Calculated properties

ScAl₂B₆ (No. 191) | r2SCAN meta-GGA | dNN(B–B): 1.73 Å | distance between the nearest aluminum and boron atoms: 2.42 Å | distance between the nearest scandium and boron atoms: 2.44 Å
ordered Ag₃In₀.₂Al₀.₈ (No. 123) | r2SCAN meta-GGA | distance between the nearest silver and aluminum atoms: 2.86 Å | distance between the nearest silver and indium atoms: 2.88 Å
LaY₂Mg₃ (No. 123) | r2SCAN meta-GGA | distance between the nearest yttrium and magnesium atoms: 3.29 Å | distance between the nearest lanthanum and magnesium atoms: 3.46 Å
Ca₅TaN₅ (No. 57) | r2SCAN meta-GGA | distance between the nearest tantalum and nitrogen atoms: 1.93 Å | distance between the nearest calcium and nitrogen atoms: 2.38 Å
Rb2Li5B7O14 (Ama2) | r2SCAN meta-GGA | distance between the nearest boron and oxygen atoms: 1.31 Å | distance between the nearest lithium and oxygen atoms: 1.87 Å | distance between the nearest rubidium and oxygen atoms: 2.93 Å
RbAu₂In₂ (No. 12) | r2SCAN meta-GGA | distance between the nearest gold and indium atoms: 2.80 Å | distance between the nearest rubidium and gold atoms: 3.35 Å
Rb₃PbMn₂Br₉ (No. 164) | r²SCAN+U+rVV10 | distance between the nearest manganese and bromine atoms: 2.64 Å | distance between the nearest lead and bromine atoms: 2.93 Å | distance between the nearest rubidium and bromine atoms: 3.79 Å
KTlCdCl₄ (No. 11) | r²SCAN+rVV10 | distance between the nearest cadmium and chlorine atoms: 2.44 Å | distance between the nearest thallium and chlorine atoms: 3.14 Å | distance between the nearest potassium and chlorine atoms: 3.15 Å
BaMg₆Ga₄ (No. 187) | r2SCAN meta-GGA | distance between the nearest magnesium and gallium atoms: 2.74 Å | distance between the nearest barium and magnesium atoms: 3.62 Å
CuAuZn₄ (No. 12) | r2SCAN meta-GGA | dNN(Zn–Zn): 2.65 Å | distance between the nearest copper and zinc atoms: 2.67 Å | distance between the nearest gold and zinc atoms: 2.68 Å
CdZnTe2 (P-4m2) | r²SCAN+rVV10 | distance between the nearest zinc and tellurium atoms: 2.65 Å | distance between the nearest cadmium and tellurium atoms: 2.80 Å
Ba6BiSe2Br3 (C2/m) | r²SCAN+rVV10 | distance between the nearest barium and selenium atoms: 3.26 Å | distance between the nearest barium and bromine atoms: 3.34 Å | distance between the nearest barium and bismuth atoms: 3.37 Å
MoCrPt6 (P4/mmm) | r2SCAN meta-GGA | distance between the nearest molybdenum and platinum atoms: 2.75 Å | dNN(Pt–Pt): 2.75 Å | distance between the nearest chromium and platinum atoms: 2.77 Å
magnesium bromide chloride (No. 11) | r²SCAN+rVV10 | distance between the nearest magnesium and chlorine atoms: 2.51 Å | distance between the nearest magnesium and bromine atoms: 2.66 Å
La6Se5S (C2/m) | r²SCAN+rVV10 | distance between the nearest lanthanum and sulfur atoms: 2.93 Å | distance between the nearest lanthanum and selenium atoms: 3.02 Å
BaSrPdAu (No. 216) | r2SCAN meta-GGA | distance between the nearest barium and gold atoms: 3.33 Å | distance between the nearest barium and palladium atoms: 3.33 Å | distance between the nearest strontium and palladium atoms: 3.33 Å
Sc₂AuGa (No. 123) | r2SCAN meta-GGA | distance between the nearest scandium and gold atoms: 2.92 Å | distance between the nearest scandium and gallium atoms: 2.92 Å
Ca3UP4 (P2/c) | r2SCAN meta-GGA | distance between the nearest uranium and phosphorus atoms: 2.63 Å | distance between the nearest calcium and phosphorus atoms: 2.85 Å
Hf2CuAs (P21/m) | r2SCAN meta-GGA | distance between the nearest copper and arsenic atoms: 2.41 Å | distance between the nearest hafnium and copper atoms: 2.70 Å
Sc₂Cr₃Si₄ (No. 92) | r2SCAN meta-GGA | distance between the nearest chromium and silicon atoms: 2.42 Å | distance between the nearest scandium and silicon atoms: 2.67 Å
Y₅Al₃ (No. 140) | r2SCAN meta-GGA | dNN(Al–Al): 2.91 Å | dNN(Y–Y): 2.91 Å | distance between the nearest yttrium and aluminum atoms: 3.09 Å
LaYAs (No. 139) | r²SCAN+rVV10 | distance between the nearest yttrium and arsenic atoms: 2.92 Å | dNN(La–La): 3.02 Å
YCoSi₃ (No. 65) | r2SCAN meta-GGA | distance between the nearest cobalt and silicon atoms: 2.24 Å | distance between the nearest yttrium and silicon atoms: 2.95 Å
Mn₂ZnIn (No. 123) | r2SCAN meta-GGA | distance between the nearest manganese and indium atoms: 2.83 Å | distance between the nearest manganese and zinc atoms: 2.83 Å
LiPbPaS₄ (No. 74) | r²SCAN+rVV10 | distance between the nearest lithium and sulfur atoms: 2.51 Å | distance between the nearest protactinium and sulfur atoms: 2.57 Å | distance between the nearest lead and sulfur atoms: 2.91 Å
V₃Mo₅ (No. 123) | r2SCAN meta-GGA | distance between the nearest vanadium and molybdenum atoms: 2.65 Å
HfZrPd₂Cu₂Ga₂ (No. 115) | r2SCAN meta-GGA | distance between the nearest copper and gallium atoms: 2.71 Å | distance between the nearest hafnium and copper atoms: 2.71 Å | distance between the nearest hafnium and palladium atoms: 2.71 Å | distance between the nearest palladium and gallium atoms: 2.71 Å | distance between the nearest zirconium and palladium atoms: 2.74 Å
La2InSe (Cmcm) | r²SCAN+rVV10 | dNN(In–In): 2.96 Å | distance between the nearest lanthanum and selenium atoms: 2.99 Å
Tl₃MnAl₂Te₆ (No. 12) | r²SCAN+rVV10 | distance between the nearest aluminum and tellurium atoms: 2.81 Å | distance between the nearest manganese and tellurium atoms: 2.85 Å | distance between the nearest thallium and tellurium atoms: 3.33 Å
MnTiVSe₄ (No. 8) | r2SCAN meta-GGA | distance between the nearest titanium and selenium atoms: 2.46 Å | distance between the nearest vanadium and selenium atoms: 2.55 Å | distance between the nearest manganese and selenium atoms: 2.62 Å
Na₃Ho₂ScSe₆ (No. 12) | r²SCAN+rVV10 | distance between the nearest scandium and selenium atoms: 2.74 Å | distance between the nearest holmium and selenium atoms: 2.83 Å | distance between the nearest sodium and selenium atoms: 2.95 Å
Ca₂NiIrO₆ (No. 14) | r²SCAN+U | distance between the nearest iridium and oxygen atoms: 1.93 Å | distance between the nearest nickel and oxygen atoms: 2.03 Å | distance between the nearest calcium and oxygen atoms: 2.31 Å